First-principles data

entrance-channel complex of the gas-phase VOCl3 + AlH(CH3)2 → VH(O)Cl2 + Al(CH3)2Cl exchange reaction, total electron spin 0
functional: ωB97X-D3(BJ)
V-Cl internuclear distance for the bond broken in going from reactants to products: 2.17 Å
MBO(V–Cl) for the bond broken during the reaction: 1.14
Al-H internuclear distance for the bond broken in going from reactants to products: 1.84 Å
MBO(Al–H) for the bond broken during the reaction: 0.29
r(V–H) for the bond made in the reaction: 1.70 Å
Mayer bond order of the V–H bond formed in the reaction: 0.63